Calculated properties

| crystal | space group | method | result |
|---|---|---|---|
| HfMo2Ga2 | P4/mbm | r²SCAN | interband imaginary permittivity ε″ at 0.5 eV 37; interband imaginary permittivity ε″ at 0.75 eV 29; interband imaginary permittivity ε″ at 1 eV 19; interband imaginary permittivity ε″ at 1.25 eV 19; interband imaginary permittivity ε″ at 1.5 eV 20; interband imaginary permittivity ε″ at 2 eV 18 |
| MnCoRuGe | F-43m | r²SCAN | plasma energy 3.68 eV; rms Fermi velocity ⟨v_F²⟩^(1/2) 4.41 ×10⁵ m/s; ρ0 × λ 16.2 ×10⁻¹⁶ Ω m² |
| CoIr2Y8 | C2/m | r²SCAN | mean Bader atomic volume of yttrium 23.4 Å3; mean Bader atomic volume of cobalt 38.6 Å3; mean Bader atomic volume of iridium 42.8 Å3 |
| γs-lithium iron silicate | - | r2SCAN+U | enthalpy of formation -2.49 eV per atom |